{"compound": "LaNi₂", "space_group": "Fd3̄m", "system": "lattice fixed to that of LaRh₂", "method": "rVV10", "electronic density of states near the Fermi level (within about 0.2 eV) [states/eV per atom]": 0.613, "maximum spin magnetic moment on a single atom [μ_B]": 0.000}
{"compound": "Ba₂Au₂In", "space_group": "Immm", "method": "PET-MAD-S 1.6 (machine-learned potential)", "B_0 [GPa]": 39}
{"compound": "Ta₂MoGa", "space_group": "P4/mmm", "method": "SG4", "electronic density of states near the Fermi level (within about 0.2 eV) [states/eV per atom]": 0.604}
{"compound": "K₃H₂Cl", "space_group": "P3̄m1", "method": "PBEsol+D3(BJ)-ATM", "single-crystal elastic constant C33 [GPa]": 28.05, "single-crystal elastic constant C44 [GPa]": 14.91, "Poisson's ratio (Hill)": 0.233, "isotropic aggregate V_P [km/s]": 4.176, "transverse sound velocity v_t of the polycrystalline aggregate [km/s]": 2.464, "elastic Debye temperature θ_D [K]": 283.6}
{"compound": "Zr₂N₂O", "space_group": "I4/mmm", "method": "PET-OMAD-S (machine-learned potential)", "single-crystal elastic constant C44 [GPa]": 17.27, "Poisson's ratio (Hill)": 0.384, "isotropic aggregate V_P [km/s]": 6.884, "transverse sound velocity v_t of the polycrystalline aggregate [km/s]": 2.988, "elastic Debye temperature θ_D [K]": 387.1}
{"compound": "yavapaiite-type BaGeP₂O₈", "method": "r2SCAN", "theoretical direct gap E_g,dir [eV]": 5.421}
{"compound": "SiSnGe₂O₈", "space_group": "Imm2", "method": "HSE06", "theoretical direct gap E_g,dir [eV]": 3.865}
{"compound": "Ga₃AlSb₄", "space_group": "Amm2", "method": "r2SCAN", "volume per atom [Å³/atom]": 29.0}
{"compound": "BeHgCdS3", "space_group": "Imm2", "method": "PBEsol", "electron effective mass [mₑ]": 0.14}
{"compound": "cadmium tin arsenide", "space_group": "P4̄m2", "method": "r2SCAN", "volume per atom [Å³/atom]": 28.4}
{"compound": "Mg₃HgS₃Te", "space_group": "Pmm2", "method": "PBEsol", "remark": "without LO-TO splitting", "highest-frequency Γ mode without LO–TO splitting [cm^-1]": 347}
{"compound": "Ti₂TaC₃", "space_group": "P3̄m1", "method": "r2SCAN", "ΔE_f [eV atom⁻¹]": -0.98}
{"compound": "GaAlAs₂", "space_group": "R3̄m", "method": "PBEsol", "ΔE_f [eV atom⁻¹]": -0.13}
{"compound": "Sn₂Ge₃S₂Te₃", "space_group": "Cm", "system": "+1% strain applied along the [100] axis", "method": "r2SCAN", "theoretical band gap [eV]": 0.51}
{"compound": "yttrium oxyorthogermanate", "space_group": "Cmc2₁", "method": "PBEsol", "Voigt–Reuss–Hill shear modulus [GPa]": 53.90, "Hill-averaged Young's modulus [GPa]": 135.0, "Poisson's ratio (Hill)": 0.253, "isotropic aggregate V_P [km/s]": 5.601, "transverse sound velocity v_t of the polycrystalline aggregate [km/s]": 3.223}
{"compound": "PZT 50/50", "space_group": "Cm", "system": "(010)-plane biaxial strain: -1.5%", "method": "HSE06", "softest optical mode frequency at q = 0 (negative if unstable) [cm^-1]": 29.70}